Tl4Y3NpS8 (space group R-3m) was studied in r²SCAN+rVV10, where its largest spin moment within a sphere equals 3.58 μB.
Within r²SCAN, Hf5FeRh4 (space group P4/mmm) is found to have a largest spin moment within a sphere of 1.76 μB.
Within r²SCAN+U, Zn2NiSbO6 (space group P21/m) is found to have a largest spin moment within a sphere of 1.17 μB and a best other order less best altermagnet of -18 meV per magnetic atom.
GdSi (gadolinium monosilicide) (space group Pnma) was studied in r²SCAN, where its largest spin moment within a sphere equals 7.18 μB and its best other order less best altermagnet equals -35 meV per magnetic atom.
Within r²SCAN+U, K3AgCo2F9 (space group C2/m) is found to have a largest spin moment within a sphere of 2.54 μB.
Ti5CrRh4 (space group P4/mmm) was studied in r²SCAN, where its largest spin moment within a sphere equals 1.21 μB.
Within r²SCAN, ZrV4Ru5 (space group P4/mmm) is found to have a largest spin moment within a sphere of 0.58 μB.
Within r²SCAN, PdV3O9 (space group C2/c) is found to have a largest spin moment within a sphere of 0.55 μB and a best other order less best altermagnet of -3.2 meV per magnetic atom.